First-principles data

the gas-phase dissociative electron attachment e⁻ + SiF3(OSiMe3) → SiF2(OSiMe3)⁻ + F by r2SCAN-D4//ωB97X-D3(BJ) (remark: not checked against measurements) -> E$_{th}$ (thermochemical, 0 K) 5.05 eV
the gas-phase ion-pair formation e⁻ + MnCl(CO)3 → MnCl(CO)2⁻ + CO⁺ + e⁻ by r2SCAN-D4//ωB97X-D3(BJ) (remark: not checked against measurements; the double hybrid and the other functionals disagree; a ground state's spin is unsure) -> E$_{th}$ (thermochemical, 0 K) 13.45 eV
gas-phase dissociative ionization e⁻ + SiCl3(StBu) → SiCl2(StBu)⁺ + Cl + 2 e⁻ by ωB97M-V//ωB97X-D3(BJ) (remark: not checked against measurements) -> E$_{th}$ (thermochemical, 0 K) 11.44 eV
O-atom loss on electron ionization of gaseous SiOCl(OH) (products: SiCl(OH)⁺ + O + 2 e⁻) by CCSD(T)//ωB97X-D3(BJ) (remark: not checked against measurements) -> E$_{th}$ (thermochemical, 0 K) 14.98 eV
gas-phase dissociative ionization e⁻ + Hf(MeCp)2Me(OMe) → Hf(MeCp)Me(OMe) + MeCp⁺ + 2 e⁻ by PBE0-D3(BJ)//ωB97X-D3(BJ) (remark: not checked against measurements; a ground state's spin is unsure) -> E$_{th}$ (thermochemical, 0 K) 11.83 eV
the gas-phase dissociative ionization e⁻ + WCl3Br2 → WCl2Br2 + Cl⁺ + 2 e⁻ by r2SCAN-D4//ωB97X-D3(BJ) (remark: not checked against measurements) -> E$_{th}$ (thermochemical, 0 K) 15.89 eV
gas-phase dissociative electron attachment e⁻ + Hguan → CH3CHNC(N(CH3)2)NHCH(CH3)2 + CH3⁻, parent molecule: N,N'-diisopropyl-N'',N''-dimethylguanidine by B2GP-PLYP-D3(BJ)//ωB97X-D3(BJ) (remark: not checked against measurements) -> E$_{th}$ (thermochemical, 0 K) 3.24 eV
gas-phase electron-impact dissociative ionization Nb(O)H₂ + e⁻ → O⁺ + NbH₂ + 2e⁻ by r2SCAN-D4//ωB97X-D3(BJ) (remark: not checked against measurements) -> E$_{th}$ (thermochemical, 0 K) 21.52 eV